Ta at the Σ17 (530)[001] STGB in bcc Mo, Mo substitutional site, 1.9 Å off the boundary plane, 1 solute/0.87 nm² | r²SCAN (remark: this method missed its lab check) | solute segregation energy, referenced to a substitutional site in bulk Mo (negative values favour segregation): 0.08 eV